Computed values

crystal; symmetry; functional; result
Pt1 S3 Se1 Sn1; Pm; r2SCAN+rVV10; calculated band gap 1.1 eV
SnGeSi2O8; Cmmm; DFT (LDA); electron effective mass 0.34 m_e